| Formula | Space group | Case | Method | Remark | Result |
|---|---|---|---|---|---|
| Mo3Al2C | P4132 | Fe substituting for Mo, 1 in 12 | OFR2 | - | average DOS within approximately ±0.4 eV of the Fermi level 0.629 states/eV per atom; spin polarisation near the Fermi level -3.37 %; total magnetic moment per cell 2.755 Bohr magnetons; maximum atom-resolved spin moment 2.237 Bohr magnetons |
| Rh2Pt7 | P-31m | - | TM | - | average DOS within approximately ±0.4 eV of the Fermi level 1.576 states/eV per atom |
| purple plague (AuAl2) | - | Rh_Al defect, 1 in 32 | DFT (r2SCAN) | doubtful | average DOS within approximately ±0.4 eV of the Fermi level 0.333 states/eV per atom |
| Ti2In2N | R-3m | - | DFT (r2SCAN) | - | average DOS within approximately ±0.4 eV of the Fermi level 0.510 states/eV per atom |
| WMn2Pt9 | P4/mmm | neutral V_Pt defect (site 1 of 4), 24-atom cell | DFT (r2SCAN) | - | average DOS within approximately ±0.4 eV of the Fermi level 0.614 states/eV per atom; spin polarisation near the Fermi level 14.57 %; total magnetic moment per cell 20.27 Bohr magnetons; maximum atom-resolved spin moment 4.179 Bohr magnetons |
| LaMn7O12 | Im-3 | neutral Mn vacancy (4-fold site), 40-atom cell | hybrid DFT (HSE06) | - | average DOS within approximately ±0.4 eV of the Fermi level 0.105 states/eV per atom; spin polarisation near the Fermi level 100 %; total magnetic moment per cell 49 Bohr magnetons; maximum atom-resolved spin moment 3.676 Bohr magnetons |
| Ga2Al4N3As3 | P3m1 | Te substituting for As (next to 1 Al and 3 Ga), 1 in 9 | DFT (r2SCAN) | - | average DOS within approximately ±0.4 eV of the Fermi level 0.101 states/eV per atom |
| Ti6CuGa2 | P-62m | Mg_Ti defect (12-fold site), 1 in 18 | hybrid DFT (HSE06) | - | average DOS within approximately ±0.4 eV of the Fermi level 0.690 states/eV per atom |